Formula & Space group & Method & Density of states within about 0.4 eV of the Fermi energy [states/eV per atom] \\
\hline
AlAu4Ag4 & Cm & HSE06 & 0.246 \\